Compound & System & Method & Remark & Ru-O distance in the transition state (breaking bond) [Å] & Magnitude of the transition state's imaginary frequency (rigid slab) [cm-1] & Net Bader charge on the adsorbate in the transition state [e] & Zero-point correction to the forward barrier [eV] \\
\hline
the reaction Ru(CH3C(O)CHC(CH2)O)(acac)2* → Ru(acac)2* + CH3C(O)CHC(CH2)O* on Al/Ru-terminated RuAl(110) & acac: acetylacetonate & rev-vdW-DF2 & a much lower path may exist; the saddle is mainly another motion than the bond's breaking & 2.39 & 62 & -3.30 & -0.07 \\
RuOF4* → RuF4* + O* on Ru(0001) precovered with 5.9 CH3/nm² & in-plane cell area 1.02 nm² & rev-vdW-DF2 & - & 2.68 & 42 & -2.00 & -0.02 \\